Simulation summary

| compound | symmetry | system | functional | result | expt. |
|---|---|---|---|---|---|
| RbScC2O6 | R-3 | - | r2SCAN | frequency of the lowest Γ-point optical mode (negative values denote imaginary frequencies) 85.18 cm-1; orientationally averaged electronic relative permittivity εr,∞ 2.761; long-wavelength index of refraction (isotropic average) 1.662; optical birefringence (extraordinary minus ordinary) -0.246 | - |
| TiPt5P | P4/mmm | - | HSE06 | frequency of the lowest Γ-point optical mode (negative values denote imaginary frequencies) 71.68 cm-1 | - |
| beta-Ga2O3 | - | - | PBEsol | frequency of the lowest Γ-point optical mode (negative values denote imaginary frequencies) 105.7 cm-1; isotropic average of the lattice thermal conductivity tensor at 300 K 16.33 W/(m K); average κL at 300 K (isotopically pure) 16.49 W/(m K) | thermal conductivity 21 W/(m K) (β) |
| HfRuCoAl | F-43m | - | r2SCAN | frequency of the lowest Γ-point optical mode (negative values denote imaginary frequencies) 202.2 cm-1 | - |
| barium calcium magnesium oxide (BaCa2MgO) | P4/mmm | at the lattice parameters of BaSr2MgO | r2SCAN | frequency of the lowest Γ-point optical mode (negative values denote imaginary frequencies) -125.3 cm-1 | - |
| NbV3Pd8 | C2/m | - | PET-MAD-S 1.6 (machine-learned potential) | frequency of the lowest Γ-point optical mode (negative values denote imaginary frequencies) 100.1 cm-1 | - |
| scandium aluminum silicide (Sc3AlSi2) | Immm | - | LDA | frequency of the lowest Γ-point optical mode (negative values denote imaginary frequencies) 151.2 cm-1 | - |
| rhombohedral Se | R-3 | pressure: 6 GPa | HSE06+D3 | frequency of the lowest Γ-point optical mode (negative values denote imaginary frequencies) 99.37 cm-1 | - |
| calcium yttrium gold oxide (Ca2YAuO6) | Fm-3m | - | PBEsol | frequency of the lowest Γ-point optical mode (negative values denote imaginary frequencies) -223.7 cm-1; orientationally averaged electronic relative permittivity εr,∞ 5.305; long-wavelength index of refraction (isotropic average) 2.303; optical birefringence (extraordinary minus ordinary) 0.000 | - |
| MgCd2PbSSe3 | Pm | at the lattice parameters of MgCd2HgSSe3 | PET-OMAD-S (machine-learned potential) | frequency of the lowest Γ-point optical mode (negative values denote imaginary frequencies) 24.58 cm-1 | - |
| ordered CuS0.25Se0.25Te0.5 | P3m1 | under biaxial strain of +3% in the (10-10) plane | PBEsol | frequency of the lowest Γ-point optical mode (negative values denote imaginary frequencies) 35.76 cm-1 | - |
| ordered PbS0.25Te0.75 | C2/m | - | r2SCAN | frequency of the lowest Γ-point optical mode (negative values denote imaginary frequencies) -25.90 cm-1 | - |
| Ni-Ag-In compound NiAg3In2 | P-3m1 | - | HISS | frequency of the lowest Γ-point optical mode (negative values denote imaginary frequencies) 51.80 cm-1 | - |
| Nb-V-Rh compound Nb2VRh | P4/mmm | under biaxial strain of +4.5% in the (001) plane | SG4 | frequency of the lowest Γ-point optical mode (negative values denote imaginary frequencies) 116.0 cm-1 | - |
| titanium carbide (Ti3C) | R-3c | at the lattice parameters of Ti3O | SevenNet-0 (machine-learned potential) | frequency of the lowest Γ-point optical mode (negative values denote imaginary frequencies) 120.0 cm-1 | - |
| zinc-blende GaN | F-43m | +1.5% shear strain between [110] and [001] | PBEsol | frequency of the lowest Γ-point optical mode (negative values denote imaginary frequencies) 530.0 cm-1; orientationally averaged electronic relative permittivity εr,∞ 5.947; long-wavelength index of refraction (isotropic average) 2.439 | unstrained GaN (zinc blende, F-43m): electronic permittivity 5.35 (single crystal, 300 K); unstrained GaN (zincblende, F-43m): refractive index 2.5 (at 413 nm) |
| Ti3HfCN3 | P4mm | - | PBEsol | frequency of the lowest Γ-point optical mode (negative values denote imaginary frequencies) 137.0 cm-1; 300 K lattice-scattering resistivity in the basal plane 22.32 uOhm cm; phonon resistivity ρph parallel to c at T = 300 K 43.37 uOhm cm; total EPC strength λ 0.687; mean free path le of conduction electrons at 300 K 3.736 nm | - |
| AgZn2BO4 | I-42m | - | PET-OMat-S (machine-learned potential) | frequency of the lowest Γ-point optical mode (negative values denote imaginary frequencies) 78.96 cm-1 | - |
| TiTaWAl | P4mm | - | BEEF-vdW | frequency of the lowest Γ-point optical mode (negative values denote imaginary frequencies) 128.7 cm-1 | - |
| Mg2NiAg | Fm-3m | - | LDA | frequency of the lowest Γ-point optical mode (negative values denote imaginary frequencies) 109.7 cm-1 | - |
| NaSbSe2 | R-3m | under biaxial strain of +1.5% in the (11-20) plane | PET-OMat-S (machine-learned potential) | frequency of the lowest Γ-point optical mode (negative values denote imaginary frequencies) 48.76 cm-1 | - |
| Ca3Al | P-6m2 | - | HSE06 | frequency of the lowest Γ-point optical mode (negative values denote imaginary frequencies) 53.31 cm-1 | - |
| Sc-Ru-Ir compound Sc2Ru3Ir | R-3m | at the lattice parameters of Sc2Fe3Ir | HSE06 | frequency of the lowest Γ-point optical mode (negative values denote imaginary frequencies) -26.55 cm-1 | - |
| ordered Sr0.5Ba0.5Se0.5Te0.5 | R3m | - | PET-OMat-S+D3(BJ) (machine-learned potential) | frequency of the lowest Γ-point optical mode (negative values denote imaginary frequencies) 80.49 cm-1 | - |